Calculated properties

crystal	symmetry	system	method	remark	result	measured
Al4CuNi5(101) surface	P4/mmm, tetragonal	11.3 Å thin film	optPBE-vdW	-	workfunction 4.44 eV	-
WInO4	Pmmm	-	GGA-PBEsol	-	mean atomic volume 12.2 Å³/atom	-
InGaAl3Sb5	R3m	(11-20) surface, 6.6 Å film	HISS	-	E_vac − E_CBM 4.62 eV	-
Hg2S4Si	I-42m, tetragonal	-	PET-OMat-S (machine-learned potential)	-	elastic stiffness constant C44 20.40 GPa; Poisson's ratio (Hill) 0.322; longitudinal wave velocity of the polycrystalline aggregate 3.048 km s⁻¹; aggregate shear-wave velocity VS 1.564 km s⁻¹; elastic-constant Debye temperature TD 176.5 K	-
In3Al3P4As2	P3m1	neutral P vacancy (site 3 of 4), 36-atom cell	DD-PBE0	doubtful	total spin magnetic moment of the cell 1 μ_B	-
AlAuTa2(100) surface	I4/mmm, tetragonal	7.8 Å thin film	PET-MAD-S 1.6 (machine-learned potential)	-	surface energy per unit area 2.31 J/m^2	-
rock-salt PbSe	Fm-3m, cubic	-	PBE0-1/3	-	computed maximum bandgap in the neighbourhood of the Fermi energy 1.714 eV; computed energy gap between occupied and unoccupied states 1.714 eV	band gap = 0.27 eV (cubic, 300 K)
Hf4NbC2N3	C2/m	neutral N vacancy (next to 4 Hf and 2 Nb), 30-atom cell, from the pure elements	GGA-PBEsol	-	energy of formation 3.11 eV	-
CrLaOSe2	C2/m, monoclinic	-	GGA-PBEsol	-	net spin moment 0.60 Bohr magnetons per atom	-
Bi	P63/mmc, hexagonal	-	r²SCAN	-	lattice constant a 5.406 Å; lattice parameter c 7.114 Å	-
F6RaSn	R-3, rhombohedral	neutral V_F, supercell size: 24 atoms	r2SCAN+D3(BJ)	-	total spin magnetic moment of the cell 1 μ_B; highest spin moment of any atom 0.154 μ_B	-
Ga4Ir3PtSr2	P-4m2, tetragonal	Si_Ga (site 1 of 3), substituted fraction x = 1/16	MACE-MPA-0 (machine-learned potential)	-	substitution energy -0.47 eV	-
Mo8Ru	I4/mmm, tetragonal	-	r2SCAN+SOC	doubtful: it includes the strain energy of another functional's geometry	formation enthalpy 0.07 eV atom⁻¹	-
Pt2CuAl2	P4/mbm	Ir substituting for Pt, 1 in 12	GGA-PBEsol	-	substitution energy 0.40 eV	-
Nb2PtTi	P42/mmc, tetragonal	neutral Nb_Ti, supercell size: 32 atoms	r²SCAN	doubtful: the k-mesh, or the interpolation on it, may be too coarse	DOS within ~0.4 eV of EF 0.838 states/eV per atom	-
IrOSc3(10-10) surface	R-3c, rhombohedral	3.5 Å thin film	r2SCAN+D3(BJ)-ATM	-	DOS within ~0.2 eV of EF 0.686 states/eV per atom	-
Hf6PSi2	P31m, trigonal	-	r²SCAN	-	lattice constant a 7.206 Å; lattice parameter c 3.692 Å	-
Ag5In3	Cmmm, orthorhombic	Au_Ag (site 1 of 3), substituted fraction x = 1/20	r²SCAN	-	DOS within ~0.4 eV of EF 0.303 states/eV per atom	-
C5Y4	Pbam, orthorhombic	Ge_C (site 3 of 3), substituted fraction x = 1/20	r²SCAN	-	DOS within ~0.4 eV of EF 0.298 states/eV per atom	-
Co3Pd	P4/mmm, tetragonal	neutral B_i, 32-atom simulation cell, Pd-rich chemical potentials	r2SCAN+rVV10	-	energy of formation 0.65 eV	-
ilmenite-type GeO3Zn	R-3, rhombohedral	-	HSE	-	computed band-gap energy 4.42 eV	-
perovskite GdO3Ti(001) surface	-	5.3 Å thin film	GGA-PBEsol	-	net spin moment 1.26 Bohr magnetons per atom	-
GaHfV	I4/mmm, tetragonal	Mn_V, substituted fraction x = 1/10	GGA-PBEsol	-	substitution energy 0.04 eV	-
LaRhNiSnAs	P4/nmm	(100) surface, 6.4 Å film	HSE	-	computed band-gap energy 0.00 eV	-
CrMn2Ni	Fm-3m, cubic	-	GGA-PBEsol	doubtful	DOS within ~0.4 eV of EF 1.101 states/eV per atom; spin polarisation near the Fermi level -38.63 %; highest spin moment of any atom 2.394 μ_B	-
Sc4FeCo3	-	(100) film, about 9 Å thick ({110} on the underlying cubic axes), with Ru for the outermost Co	GGA-PBEsol	-	DOS within ~0.2 eV of EF 0.964 states/eV per atom; spin polarisation near the Fermi level -41.32 %; highest spin moment of any atom 2.144 μ_B	-
Hf15Ir8Ti	R-3m, rhombohedral	-	HSE	-	DOS within ~0.4 eV of EF 0.634 states/eV per atom	-
permingeatite (Cu3SbSe4)	-	Pd_Sb, substituted fraction x = 1/4	optB86b-vdW	-	DOS within ~0.4 eV of EF 0.451 states/eV per atom	-
B6Ni3Y2	Cmmm, orthorhombic	-	DFT-LDA	doubtful: it includes the strain energy of another functional's geometry	formation enthalpy -0.62 eV atom⁻¹	-
B2GeMg2Rh5	P4/mbm, tetragonal	Ga_Ge, substituted fraction x = 1/4	GGA-PBEsol	-	substitution energy -0.21 eV	-
FeSbZr	P63mc, hexagonal	-	MACE-MPA-0 (machine-learned potential)	-	mean atomic volume 18.4 Å³/atom	-
Hf3N7Zr4	C2/m, monoclinic	-	r²SCAN	-	lattice constant a 5.585 Å; unit-cell parameter b 3.225 Å; lattice parameter c 18.54 Å	-